Relaxed structures from a DFT study of XeF2 adsorbed on bare Cu(100)

They can include metastable forms and reference structures, such as a clean host or a free molecule. Learned potentials proposed many of the starting structures, and made any amorphous part.

A slab (Cu64F2Xe), relaxed in r2SCAN+rVV10 with the first 32 atoms held:
67
Lattice="10.07 0 0 0 10.07 0 0 0 26" pbc="T T F"
Cu 1.259 1.259 5
Cu 3.776 1.259 5
Cu 6.294 1.259 5
Cu 8.811 1.259 5
Cu 1.259 3.776 5
Cu 3.776 3.776 5
Cu 6.294 3.776 5
Cu 8.811 3.776 5
Cu 1.259 6.294 5
Cu 3.776 6.294 5
Cu 6.294 6.294 5
Cu 8.811 6.294 5
Cu 1.259 8.811 5
Cu 3.776 8.811 5
Cu 6.294 8.811 5
Cu 8.811 8.811 5
Cu 0 0 6.78
Cu 2.518 0 6.78
Cu 5.035 0 6.78
Cu 7.553 0 6.78
Cu 0 2.518 6.78
Cu 2.518 2.518 6.78
Cu 5.035 2.518 6.78
Cu 7.553 2.518 6.78
Cu 0 5.035 6.78
Cu 2.518 5.035 6.78
Cu 5.035 5.035 6.78
Cu 7.553 5.035 6.78
Cu 0 7.553 6.78
Cu 2.518 7.553 6.78
Cu 5.035 7.553 6.78
Cu 7.553 7.553 6.78
Cu 8.815 8.812 8.548
Cu 1.244 1.274 8.589
Cu 3.77 1.251 8.555
Cu 6.298 1.261 8.562
Cu 8.824 1.28 8.587
Cu 1.242 3.772 8.578
Cu 3.792 3.792 8.579
Cu 6.304 3.786 8.592
Cu 8.805 3.782 8.614
Cu 1.243 6.284 8.577
Cu 3.796 6.29 8.582
Cu 6.294 6.284 8.581
Cu 8.808 6.263 8.6
Cu 1.267 8.813 8.559
Cu 3.768 8.81 8.565
Cu 6.291 8.806 8.562
Cu 2.516 -0.001 10.306
Cu 2.551 2.511 10.288
Cu 5.012 2.482 10.282
Cu 7.523 2.462 10.328
Cu 2.528 5.047 10.278
Cu 0.003 7.577 10.293
Cu 2.511 7.553 10.302
Cu 5.025 7.59 10.295
Cu 7.568 7.592 10.288
Cu -0.001 10.045 10.295
Cu 7.556 10.049 10.289
Cu 5.034 10.068 10.295
Cu 0.022 2.449 10.402
Cu 4.968 5.033 10.401
Cu 0.033 5.108 10.402
Cu 7.58 5.066 10.383
F 9.985 3.778 11.826
F 6.29 5.063 11.838
Xe 7.322 2.223 13.299

A slab (Cu64F2Xe), relaxed in r2SCAN+rVV10 with the first 32 atoms held:
67
Lattice="10.07 0 0 0 10.07 0 0 0 26" pbc="T T F"
Cu 1.259 1.259 5
Cu 3.776 1.259 5
Cu 6.294 1.259 5
Cu 8.811 1.259 5
Cu 1.259 3.776 5
Cu 3.776 3.776 5
Cu 6.294 3.776 5
Cu 8.811 3.776 5
Cu 1.259 6.294 5
Cu 3.776 6.294 5
Cu 6.294 6.294 5
Cu 8.811 6.294 5
Cu 1.259 8.811 5
Cu 3.776 8.811 5
Cu 6.294 8.811 5
Cu 8.811 8.811 5
Cu 0 0 6.78
Cu 2.518 0 6.78
Cu 5.035 0 6.78
Cu 7.553 0 6.78
Cu 0 2.518 6.78
Cu 2.518 2.518 6.78
Cu 5.035 2.518 6.78
Cu 7.553 2.518 6.78
Cu 0 5.035 6.78
Cu 2.518 5.035 6.78
Cu 5.035 5.035 6.78
Cu 7.553 5.035 6.78
Cu 0 7.553 6.78
Cu 2.518 7.553 6.78
Cu 5.035 7.553 6.78
Cu 7.553 7.553 6.78
Cu 1.252 1.252 8.595
Cu 3.783 1.252 8.595
Cu 6.284 1.262 8.577
Cu 8.821 1.263 8.577
Cu 1.243 3.765 8.581
Cu 3.792 3.765 8.581
Cu 6.281 3.77 8.579
Cu 8.824 3.771 8.579
Cu 1.264 6.294 8.557
Cu 3.772 6.294 8.557
Cu 6.299 6.294 8.557
Cu 8.806 6.294 8.557
Cu 1.252 8.826 8.59
Cu 3.784 8.826 8.59
Cu 6.279 8.819 8.574
Cu 8.826 8.819 8.574
Cu 2.518 2.542 10.28
Cu 7.553 2.545 10.273
Cu 2.518 5.034 10.302
Cu 7.553 5.045 10.299
Cu 0.003 5.064 10.297
Cu 5.033 5.064 10.297
Cu 0 7.53 10.293
Cu 2.518 7.527 10.298
Cu 5.036 7.53 10.293
Cu 7.553 7.547 10.296
Cu 2.518 10.044 10.333
Cu 7.553 10.044 10.269
Cu 0.006 2.596 10.401
Cu 5.03 2.596 10.4
Cu 5.054 10.002 10.391
Cu 10.052 10.003 10.391
F 5.196 1.266 11.815
F 9.908 1.266 11.815
Xe 2.517 9.998 13.299

A slab (Cu64F2Xe), relaxed in r2SCAN+rVV10 with the first 32 atoms held:
67
Lattice="10.07 0 0 0 10.07 0 0 0 26" pbc="T T F"
Cu 1.259 1.259 5
Cu 3.776 1.259 5
Cu 6.294 1.259 5
Cu 8.811 1.259 5
Cu 1.259 3.776 5
Cu 3.776 3.776 5
Cu 6.294 3.776 5
Cu 8.811 3.776 5
Cu 1.259 6.294 5
Cu 3.776 6.294 5
Cu 6.294 6.294 5
Cu 8.811 6.294 5
Cu 1.259 8.811 5
Cu 3.776 8.811 5
Cu 6.294 8.811 5
Cu 8.811 8.811 5
Cu 0 0 6.78
Cu 2.518 0 6.78
Cu 5.035 0 6.78
Cu 7.553 0 6.78
Cu 0 2.518 6.78
Cu 2.518 2.518 6.78
Cu 5.035 2.518 6.78
Cu 7.553 2.518 6.78
Cu 0 5.035 6.78
Cu 2.518 5.035 6.78
Cu 5.035 5.035 6.78
Cu 7.553 5.035 6.78
Cu 0 7.553 6.78
Cu 2.518 7.553 6.78
Cu 5.035 7.553 6.78
Cu 7.553 7.553 6.78
Cu 8.815 6.294 8.55
Cu 1.244 1.259 8.557
Cu 3.777 1.259 8.56
Cu 6.309 1.259 8.56
Cu 8.811 1.259 8.572
Cu 1.268 3.792 8.581
Cu 3.779 3.791 8.575
Cu 6.282 3.791 8.582
Cu 8.812 3.77 8.562
Cu 1.29 6.294 8.608
Cu 3.777 6.294 8.61
Cu 6.259 6.294 8.609
Cu 1.268 8.796 8.581
Cu 3.779 8.797 8.575
Cu 6.282 8.797 8.582
Cu 8.811 8.819 8.562
Cu 2.503 0.038 10.284
Cu 5.049 0.037 10.287
Cu 10.067 0 10.306
Cu 2.502 2.48 10.285
Cu 5.049 2.481 10.287
Cu 7.556 2.521 10.307
Cu 10.067 2.518 10.306
Cu 7.578 5.039 10.294
Cu 10.041 5.033 10.302
Cu 7.578 7.549 10.294
Cu 10.04 7.556 10.301
Cu 7.556 10.067 10.307
Cu 2.447 4.996 10.388
Cu 5.115 5.002 10.404
Cu 2.446 7.592 10.388
Cu 5.114 7.586 10.405
F 3.772 4.798 11.789
F 3.771 7.777 11.79
Xe 0.77 6.256 13.467

A slab (Cu64F2Xe), relaxed in r2SCAN+rVV10 with the first 32 atoms held:
67
Lattice="10.07 0 0 0 10.07 0 0 0 26" pbc="T T F"
Cu 1.259 1.259 5
Cu 3.776 1.259 5
Cu 6.294 1.259 5
Cu 8.811 1.259 5
Cu 1.259 3.776 5
Cu 3.776 3.776 5
Cu 6.294 3.776 5
Cu 8.811 3.776 5
Cu 1.259 6.294 5
Cu 3.776 6.294 5
Cu 6.294 6.294 5
Cu 8.811 6.294 5
Cu 1.259 8.811 5
Cu 3.776 8.811 5
Cu 6.294 8.811 5
Cu 8.811 8.811 5
Cu 0 0 6.78
Cu 2.518 0 6.78
Cu 5.035 0 6.78
Cu 7.553 0 6.78
Cu 0 2.518 6.78
Cu 2.518 2.518 6.78
Cu 5.035 2.518 6.78
Cu 7.553 2.518 6.78
Cu 0 5.035 6.78
Cu 2.518 5.035 6.78
Cu 5.035 5.035 6.78
Cu 7.553 5.035 6.78
Cu 0 7.553 6.78
Cu 2.518 7.553 6.78
Cu 5.035 7.553 6.78
Cu 7.553 7.553 6.78
Cu 1.264 1.26 8.557
Cu 3.771 1.26 8.564
Cu 6.293 1.258 8.562
Cu 8.812 1.261 8.55
Cu 1.243 3.791 8.589
Cu 3.77 3.769 8.557
Cu 6.295 3.775 8.558
Cu 8.829 3.793 8.581
Cu 1.247 6.292 8.589
Cu 3.785 6.31 8.584
Cu 6.3 6.307 8.579
Cu 8.809 6.303 8.601
Cu 1.249 8.796 8.584
Cu 3.791 8.802 8.587
Cu 6.296 8.805 8.582
Cu 8.806 8.784 8.601
Cu 0.004 0.021 10.292
Cu 2.512 0.011 10.299
Cu 5.026 0.038 10.291
Cu 7.566 0.044 10.289
Cu -0.001 2.489 10.3
Cu 2.515 2.515 10.307
Cu 5.035 2.518 10.302
Cu 7.554 2.516 10.298
Cu 2.549 5.016 10.287
Cu 5.024 4.996 10.28
Cu 7.526 4.989 10.284
Cu 2.529 7.567 10.319
Cu 0.007 4.96 10.406
Cu 0.021 7.621 10.395
Cu 4.987 7.56 10.385
Cu 7.582 7.583 10.385
F 9.942 6.293 11.818
F 6.292 7.403 11.829
Xe 2.785 7.344 13.348

A slab (Cu64F2Xe), relaxed in r2SCAN+rVV10 with the first 32 atoms held:
67
Lattice="10.07 0 0 0 10.07 0 0 0 26" pbc="T T F"
Cu 1.259 1.259 5
Cu 3.776 1.259 5
Cu 6.294 1.259 5
Cu 8.811 1.259 5
Cu 1.259 3.776 5
Cu 3.776 3.776 5
Cu 6.294 3.776 5
Cu 8.811 3.776 5
Cu 1.259 6.294 5
Cu 3.776 6.294 5
Cu 6.294 6.294 5
Cu 8.811 6.294 5
Cu 1.259 8.811 5
Cu 3.776 8.811 5
Cu 6.294 8.811 5
Cu 8.811 8.811 5
Cu 0 0 6.78
Cu 2.518 0 6.78
Cu 5.035 0 6.78
Cu 7.553 0 6.78
Cu 0 2.518 6.78
Cu 2.518 2.518 6.78
Cu 5.035 2.518 6.78
Cu 7.553 2.518 6.78
Cu 0 5.035 6.78
Cu 2.518 5.035 6.78
Cu 5.035 5.035 6.78
Cu 7.553 5.035 6.78
Cu 0 7.553 6.78
Cu 2.518 7.553 6.78
Cu 5.035 7.553 6.78
Cu 7.553 7.553 6.78
Cu 3.777 1.26 8.546
Cu 1.253 1.261 8.558
Cu 6.3 1.259 8.559
Cu 8.811 1.259 8.571
Cu 1.274 3.785 8.579
Cu 3.774 3.81 8.61
Cu 6.276 3.787 8.58
Cu 8.813 3.762 8.558
Cu 1.276 6.292 8.57
Cu 3.776 6.293 8.61
Cu 6.281 6.297 8.586
Cu 8.811 6.298 8.565
Cu 1.274 8.803 8.577
Cu 3.777 8.778 8.607
Cu 6.283 8.797 8.588
Cu 8.809 8.823 8.564
Cu 0.004 0.006 10.3
Cu 2.522 0.028 10.294
Cu 5.032 0.026 10.295
Cu 7.549 0.014 10.303
Cu 0.001 2.513 10.304
Cu 2.521 2.49 10.297
Cu 5.033 2.488 10.297
Cu 7.549 2.516 10.306
Cu 7.588 5.013 10.28
Cu 10.035 5.017 10.283
Cu 7.593 7.569 10.316
Cu 10.048 7.569 10.279
Cu 2.488 4.958 10.399
Cu 5.071 4.954 10.402
Cu 2.493 7.632 10.397
Cu 5.063 7.629 10.398
F 2.13 6.297 11.766
F 5.135 6.293 11.8
Xe 7.97 7.387 13.391

A slab (Cu64F2Xe), relaxed in r2SCAN+rVV10 with the first 32 atoms held:
67
Lattice="10.07 0 0 0 10.07 0 0 0 26" pbc="T T F"
Cu 1.259 1.259 5
Cu 3.776 1.259 5
Cu 6.294 1.259 5
Cu 8.811 1.259 5
Cu 1.259 3.776 5
Cu 3.776 3.776 5
Cu 6.294 3.776 5
Cu 8.811 3.776 5
Cu 1.259 6.294 5
Cu 3.776 6.294 5
Cu 6.294 6.294 5
Cu 8.811 6.294 5
Cu 1.259 8.811 5
Cu 3.776 8.811 5
Cu 6.294 8.811 5
Cu 8.811 8.811 5
Cu 0 0 6.78
Cu 2.518 0 6.78
Cu 5.035 0 6.78
Cu 7.553 0 6.78
Cu 0 2.518 6.78
Cu 2.518 2.518 6.78
Cu 5.035 2.518 6.78
Cu 7.553 2.518 6.78
Cu 0 5.035 6.78
Cu 2.518 5.035 6.78
Cu 5.035 5.035 6.78
Cu 7.553 5.035 6.78
Cu 0 7.553 6.78
Cu 2.518 7.553 6.78
Cu 5.035 7.553 6.78
Cu 7.553 7.553 6.78
Cu 8.812 8.812 8.546
Cu 1.27 1.241 8.58
Cu 3.78 1.246 8.586
Cu 6.279 1.248 8.588
Cu 8.811 1.265 8.559
Cu 1.244 3.777 8.557
Cu 3.78 3.775 8.565
Cu 6.305 3.773 8.563
Cu 8.812 3.776 8.571
Cu 1.268 6.309 8.579
Cu 3.775 6.311 8.572
Cu 6.286 6.309 8.577
Cu 8.813 6.288 8.559
Cu 1.292 8.809 8.61
Cu 3.775 8.811 8.61
Cu 6.261 8.812 8.607
Cu 7.566 2.514 10.303
Cu 10.069 2.514 10.306
Cu 2.496 2.553 10.281
Cu 5.051 2.557 10.318
Cu 2.499 4.999 10.28
Cu 5.053 5.013 10.278
Cu 7.559 5.038 10.3
Cu 10.066 5.037 10.304
Cu 7.58 7.557 10.294
Cu 10.043 7.556 10.297
Cu 7.578 10.068 10.295
Cu 10.04 10.068 10.297
Cu 2.436 0.036 10.401
Cu 5.111 0.027 10.398
Cu 2.441 7.522 10.399
Cu 5.114 7.526 10.398
F 3.775 0.112 11.799
F 3.779 7.185 11.769
Xe 4.854 2.937 13.389

A slab (Cu64F2Xe), relaxed in rev-vdW-DF2 with the first 32 atoms held:
67
Lattice="10.204 0 0 0 10.204 0 0 0 26.3458" pbc="T T F"
Cu 1.276 1.276 5.066
Cu 3.826 1.276 5.066
Cu 6.378 1.276 5.066
Cu 8.928 1.276 5.066
Cu 1.276 3.826 5.066
Cu 3.826 3.826 5.066
Cu 6.378 3.826 5.066
Cu 8.928 3.826 5.066
Cu 1.276 6.378 5.066
Cu 3.826 6.378 5.066
Cu 6.378 6.378 5.066
Cu 8.928 6.378 5.066
Cu 1.276 8.928 5.066
Cu 3.826 8.928 5.066
Cu 6.378 8.928 5.066
Cu 8.928 8.928 5.066
Cu 0 0 6.87
Cu 2.551 0 6.87
Cu 5.102 0 6.87
Cu 7.653 0 6.87
Cu 0 2.551 6.87
Cu 2.551 2.551 6.87
Cu 5.102 2.551 6.87
Cu 7.653 2.551 6.87
Cu 0 5.102 6.87
Cu 2.551 5.102 6.87
Cu 5.102 5.102 6.87
Cu 7.653 5.102 6.87
Cu 0 7.653 6.87
Cu 2.551 7.653 6.87
Cu 5.102 7.653 6.87
Cu 7.653 7.653 6.87
Cu 1.269 1.277 8.668
Cu 3.827 1.276 8.655
Cu 6.384 1.276 8.668
Cu 8.928 1.276 8.681
Cu 1.291 3.835 8.689
Cu 6.359 3.837 8.69
Cu 8.93 3.81 8.666
Cu 3.825 3.861 8.722
Cu 1.293 6.376 8.681
Cu 3.826 6.377 8.722
Cu 6.363 6.38 8.692
Cu 8.927 6.381 8.67
Cu 1.292 8.921 8.687
Cu 3.827 8.894 8.719
Cu 6.366 8.916 8.696
Cu 8.926 8.943 8.67
Cu 0.003 0.005 10.435
Cu 2.555 0.028 10.429
Cu 5.099 0.027 10.43
Cu 7.65 0.011 10.437
Cu 0.002 2.547 10.439
Cu 2.555 2.523 10.431
Cu 5.099 2.521 10.432
Cu 7.65 2.549 10.441
Cu 7.689 5.082 10.409
Cu 10.167 5.085 10.411
Cu 7.695 7.669 10.438
Cu 10.178 7.67 10.405
Cu 2.518 5.021 10.531
Cu 5.138 5.017 10.534
Cu 2.522 7.736 10.531
Cu 5.132 7.734 10.53
F 2.208 6.38 11.921
F 5.263 6.377 11.941
Xe 8.169 7.449 13.639

A slab (Cu64F2Xe), relaxed in vdW-DF2 with the first 32 atoms held:
67
Lattice="10.6168 0 0 0 10.6168 0 0 0 27.4118" pbc="T T F"
Cu 1.327 1.327 5.271
Cu 3.981 1.327 5.271
Cu 6.636 1.327 5.271
Cu 9.289 1.327 5.271
Cu 1.327 3.981 5.271
Cu 3.981 3.981 5.271
Cu 6.636 3.981 5.271
Cu 9.289 3.981 5.271
Cu 1.327 6.636 5.271
Cu 3.981 6.636 5.271
Cu 6.636 6.636 5.271
Cu 9.289 6.636 5.271
Cu 1.327 9.289 5.271
Cu 3.981 9.289 5.271
Cu 6.636 9.289 5.271
Cu 9.289 9.289 5.271
Cu 0 0 7.148
Cu 2.655 0 7.148
Cu 5.308 0 7.148
Cu 7.963 0 7.148
Cu 0 2.655 7.148
Cu 2.655 2.655 7.148
Cu 5.308 2.655 7.148
Cu 7.963 2.655 7.148
Cu 0 5.308 7.148
Cu 2.655 5.308 7.148
Cu 5.308 5.308 7.148
Cu 7.963 5.308 7.148
Cu 0 7.963 7.148
Cu 2.655 7.963 7.148
Cu 5.308 7.963 7.148
Cu 7.963 7.963 7.148
Cu 1.317 1.328 9.012
Cu 3.982 1.328 8.993
Cu 6.646 1.328 9.011
Cu 9.29 1.328 9.032
Cu 1.351 3.993 9.043
Cu 6.611 3.994 9.042
Cu 9.291 3.956 9.006
Cu 1.353 6.635 9.035
Cu 6.612 6.636 9.04
Cu 9.289 6.637 9.01
Cu 1.352 9.279 9.041
Cu 6.614 9.276 9.045
Cu 9.288 9.314 9.008
Cu 3.981 4.03 9.089
Cu 3.981 6.635 9.081
Cu 3.981 9.242 9.087
Cu 0.002 0.006 10.849
Cu 2.657 0.042 10.842
Cu 5.307 0.041 10.842
Cu 7.961 0.01 10.849
Cu 2.657 2.613 10.843
Cu 5.307 2.612 10.843
Cu 8.011 5.28 10.808
Cu 10.568 5.285 10.809
Cu 8.014 7.988 10.818
Cu 10.574 7.986 10.804
Cu 0.001 2.649 10.852
Cu 7.961 2.649 10.853
Cu 2.606 5.169 10.979
Cu 5.358 5.168 10.979
Cu 2.607 8.104 10.979
Cu 5.351 8.1 10.973
F 2.405 6.637 12.325
F 5.525 6.637 12.329
Xe 8.376 7.632 14.375
